Q: What does MACE-MPA-0 (machine-learned potential) give for MgCdSn2O6 in Pmn21?
A: The softest optical mode frequency at q = 0 (negative if unstable) is -47.76 cm⁻¹.

Q: What does LAK give for intermetallic Ta3Al5 in Pmmm (-2% biaxial strain in the (001) plane)?
A: The mean density of states in a window of roughly ±0.2 eV centred on E_F is 0.399 states/eV per atom.

Task: estimate the LDA result for B2 CaHg.
Answer: mean density of states in a window of roughly ±0.2 eV centred on E_F 0.564 states/eV per atom and mean Fermi velocity ⟨v_F⟩ 7.718 10⁵ m/s

Task: estimate the HSE06 result for GeSi2C3 in P63mc (on the lattice of TiSi2C3).
Answer: theoretical E_g 2.74 eV

Q: What does PBE give for Pb2SSe in P4/mmm (+2.4% biaxial strain in the (001) plane)?
A: The atomic volume is 29.8 Å³/atom.

Task: estimate the PBE result for the strontium zirconium arsenide SrZrAs2 in R-3m.
Answer: formation energy -1.17 eV/atom

Q: What does PBEsol give for AlBaFS2 in P4/mmm?
A: The G_H is 56.52 GPa, the VRH Young's modulus is 138.0 GPa, the C11 is 149.9 GPa, the C12 is 48.76 GPa, the C13 is 52.93 GPa and the C33 is 132.1 GPa.

Task: estimate the PBEsol result for the manganese cobalt copper antimonide Mn2CoCuSb2 in P-4m2.
Answer: theoretical E_g 0.00 eV